First-principles data

At the LDA level, Ga3Al2As2Sb3 (space group Cm, no. 8) shows a calculated lowest direct band-gap energy E_dir of 0.270 eV.
At the r²SCAN level, a (110) slab of SnGeSb2 (space group I-42d, no. 122) (11.5 Å slab) (remark: doubtful: it includes the strain energy of another functional's geometry) shows a surface energy σ of 0.30 J/m².
According to LDA, substitutional Cd on the Al site (CdAl) (site 4 of 6) in Al2PAs (space group P3m1, no. 156) (on 1 of 24 sublattice sites) has a cell parameter a of 3.916 Å, a c-axis lattice parameter of 19.24 Å, a mean dopant–neighbour distance over the 4 closest atoms of 2.504 Å and a ΔV_atom/V_atom of 0.679 %.
At the PBE level, Fe3NiB4 (space group Pm, no. 6) shows a calculated band-gap energy of 0.00 eV.
According to r²SCAN, substitutional S on the P site (SP) in zinc germanium phosphide (space group P-4m2, no. 115) (on 1 of 16 sublattice sites) (remark: doubtful: it includes the strain energy of another functional's geometry) has a substitution energy E_sub of 0.15 eV.
According to r²SCAN, a 2D slab of TiSn4S10 has a VBM depth below vacuum of 6.83 eV.
At the PBE level, a (11-20) slab of ScInN2 (space group R-3m, no. 166) (6.5 Å slab) shows a CBM depth below vacuum of 3.87 eV.
According to PW91, a 2D slab of chromium tribromide has a maximum spin magnetic moment on a single atom of 3.144 μ_B.
At the PET-OMat-S (machine-learned potential) level, a (010) slab of Y2Sc2AlPN4 (space group Imm2, no. 44) (4.5 Å slab) shows a surface energy σ of 0.90 J/m².
According to PET-OMat-S (machine-learned potential), a (11-20) slab of GaAlN2 (space group R3m, no. 160) (6.3 Å slab) has a surface energy σ of 1.97 J/m².
According to PBEsol, chalcopyrite lithium gallium telluride has an E_form of -0.58 eV/atom.
At the r²SCAN level, a neutral Cd-on-Ag antisite in MgAg2Cd (space group Fm-3m) (32-atom cell) shows an electronic density of states near the Fermi level (within about 0.4 eV) of 0.257 states/eV per atom.
At the PET-MAD-S 1.6 (machine-learned potential) level, Si7Ge2C2Sn3 (space group Cm, no. 8) shows an E_form of 0.33 eV/atom.
At the PBE+D3 level, substitutional C on the N site (CN) (next to 1 Ga and 3 In) in InGa3Al2N6 (space group P3m1, no. 156) (x_C = 4.17%) shows a calculated widest gap in the density of states around E_F of 0.525 eV and a calculated highest occupied to lowest unoccupied eigenvalue gap of 0.000 eV.
According to PET-OMat-S (machine-learned potential), Pt3Si2 (space group Cmcm, no. 63) has a volume per atom of 15.2 Å³ per atom.
According to LDA, neutral Nb on the Mo site (NbMo) in NbMoS4 (space group P-6m2, no. 187) (vs. pure elements, 24 atoms/cell) (remark: doubtful: it includes the strain energy of another functional's geometry) has an E_f of -0.57 eV.